Q: What does r2SCAN give for Ba$_{2}$SrGa (No. 123) (remark: metallic, and in good metals electrons carry most of the heat)?
A: The bulk over shear modulus is 1.49, the longitudinal sound speed is 2.75 km/s, the transverse sound speed is 1.63 km/s, the mean sound speed is 1.81 km/s, the Debye temperature is 149 K and the minimum lattice thermal conductivity is 0.26 W/(m K).

Task: estimate the r2SCAN+U result for BaYNiO4 (I4mm).
Answer: plasma frequency 1.84 eV, rms Fermi velocity 3.38 ×10⁵ m/s, resistivity times mean free path 53.2 ×10⁻¹⁶ Ω m², lowest plasma frequency 0.68 eV, highest plasma frequency 2.20 eV and resistivity times mean free path along best axis 37.6 ×10⁻¹⁶ Ω m²